1. La$_{7}$Rh$_{6}$(12$\bar{3}$0) slab in P6$_{3}$/m, No. 176: DFT (r2SCAN) surface energy 0.93 J/m2